Computed values

crystal & space group & system & method & remark & result \\
\hline
alpha-GeTe & R3m & interstitial Cu, in the growth that favours it most, with chemical potentials relative to the elements of -0.2 eV for Cu & r2SCAN+rVV10 with HSE06 band edges + a hydrogenic model with r2SCAN's band mass & a lower state may be missing; not checked against measurements & formation energy at the VBM for charge state 0 1.66 eV \\
amorphous Al2O3 on amorphous In3GaZn2O8 & - & O atom (bonded to 2 Al at 1.79 to 1.80 Å and 1 Ga at 1.90 Å; 1.3 Å into the amorphous Al2O3 from the interface) in a stack & HSE06 hybrid DFT & one small model of the interface & IAO atomic charge of oxygen in the electronic ground state -0.86 e \\
bare W(110) & - & WCl5 adsorbed on a full inhibitor layer of aniline (bound by aniline → C6H6N* + ½ H2; 2.0 per nm²), less one molecule per cell,, 1.48 nm² cell & transition-state theory on optB88-vdW//r2SCAN+rVV10 & not checked against measurements; with estimated vibrations & Arrhenius E_des for intact molecular desorption at 400 °C 5.84 eV; log10 of the first-order rate constant for molecular desorption in s⁻¹ at 250 °C -38.7; log10 of the first-order rate constant for molecular desorption in s⁻¹ at 400 °C -26.2; log10 of the first-order rate constant for molecular desorption in s⁻¹ at 550 °C -18.2 \\
4H-CSi & - & Cᵢ-C_Si associate, 4H polytype, charge +1, Cs symmetry, local vibrational mode: the 5th highest of 7, mostly of atoms other than the defect's C and C, in a phonon gap & r2SCAN meta-GGA & - & fraction of the mode's kinetic energy on one C atom 1.48 Å from the defect C (larger fraction of 2 such atoms) 0.16; fraction of the mode's kinetic energy on one C atom 1.52 Å from the defect C (larger fraction of 2 such atoms) 0.14; mode localisation by kinetic energy fraction on the more weakly participating of 2 C neighbours 1.52 Å from the defect's C 0.12; mode localisation by kinetic energy fraction on the more weakly participating of 2 C neighbours 1.48 Å from the defect's C 0.09 \\
the gas-phase dissociation ZnCl(OH) → Zn(OH) + Cl & - & - & PBE0-D3(BJ)//ωB97X-D3(BJ) & not checked against measurements & 0 K bond dissociation energy 4.42 eV \\
orthorhombic Pca2_1 ZrO₂ with Al and Ga on 6.25% and 6.25% of the cation sites and compensating V_O on 3.12% of the O sites & - & stress-free, one Zr₂₈Al₂Ga₂O₆₂ SQS, monodomain, 1 = long axis, 3 = polarization direction with fluorite as the nonpolar reference & HSE06 hybrid DFT & not checked against measurements; the polar phase is strongly distorted & elastic stiffness C44 66 GPa; elastic stiffness C55 41 GPa; elastic stiffness C66 64 GPa \\
cation-codoped polar orthorhombic HfO₂ containing In (3.12% of cation sites) and Ta (3.12% of cation sites) & - & fully relaxed, one Hf₃₀InTaO₆₄ SQS, uniform switching through the tetragonal P4_2/nmc structure & r2SCAN+rVV10 & this method missed its lab check; real films switch at far lower fields & intrinsic coercive field from the maximum slope of the switching path, forward 17.8 MV/cm; intrinsic coercive field for backward switching, from the steepest slope of the energy path 19.6 MV/cm \\
dissociation of adsorbed SiH₂SiH₂ into 2 adsorbed SiH₂ on Si-terminated TiSi(210) (b < c < a setting) & - & - & RPBE//rev-vdW-DF2 & the saddle has no imaginary mode on a rigid slab & activation barrier relative to the adsorbed reactant 0.87 eV \\
gaseous La(CF3)2⁺ & - & singlet, rearranged, cation of: bis(trifluoromethyl)lanthanum & ωB97X-D3(BJ) & - & closest La-C distance 2.902 angstrom \\
amorphous indium gallium zinc oxide with an atomic ratio of In:Ga:Zn = 1:3:6 & - & Zn atom (neighbours O at 1.90, 1.92 and 2.01 Å; nearest metal Ga at 2.83 Å; 2.14 Å from the defect) at an O vacancy (charge +1; the missing O was bonded to 1 Ga and 3 Zn; nearest metals Ga at 1.8 Å, Zn at 1.9 Å, Zn at 2.1 Å, Zn at 2.6 Å and Zn at 3.3 Å) & LAK on r2SCAN geometries & not checked against measurements; a learned potential made the glass; the isotropic part lacks core polarization; this form is never the stable one in HSE06 & ⁶⁷Zn isotropic hf coupling 17.2 MHz; principal ⁶⁷Zn hyperfine coupling constant of smallest magnitude 9.9 MHz; principal ⁶⁷Zn hyperfine coupling constant of intermediate magnitude 13.7 MHz; largest-magnitude principal component of the zinc-67 hyperfine interaction 27.9 MHz \\
gaseous RhCp(py) & - & name: (cyclopentadienyl)(pyridine)rhodium & ωB97M-V//ωB97X-D3(BJ) & - & C 2p character of the orbital vacated on vertical ionization 60 %; Rh 4d character of the orbital vacated on vertical ionization 24 %; N 2p character of the orbital vacated on vertical ionization 11 %; rms radius of the hole orbital for vertical ionization 2.2 angstrom \\
SiOCH, modeled as methylated amorphous SiO₂ with 2.8 Si-CH₃ and 1.4 OH per nm² & - & (ethylcyclopentadienyl)(pyrrolyl)ruthenium adsorbed on a full inhibitor layer of acetic acid (bound by AcOH + OH* → C2H3O2* + H2O; 0.7 per nm²), lateral cell area 1.45 nm², under 10 Pa of gas & transition-state theory on optB88-vdW//r2SCAN+rVV10 & not checked against measurements; one patch of a glass that a learned potential made; the slab may have a lower form; with estimated vibrations & log₁₀ of the equilibrium fractional surface coverage of the undissociated molecule at 250 °C, reactions excluded -6.6 \\